Calculated properties

At the DFT (PBE) level, Pt2InBi (Pmn21) shows an electronic density of states near the Fermi level (within about 0.2 eV) of 0.485 states/eV per atom.

At the TPSS level, MoWN2 (Imm2, no. 44) shows an electronic density of states near the Fermi level (within about 0.2 eV) of 0.522 states/eV per atom and a mean carrier speed at the Fermi energy of 5.883 10⁵ m/s.